{"compound": "monoclinic PtSnTi₂Se₈", "space_group": "P2/m, monoclinic", "method": "rev-vdW-DF2", "energy of formation [eV per atom]": -0.67}
{"compound": "rhombohedral Ba₂N", "space_group": "R3̄m, rhombohedral", "method": "optB88-vdW", "remark": "doubtful: it includes the strain energy of another functional's geometry", "energy of formation [eV per atom]": -0.64}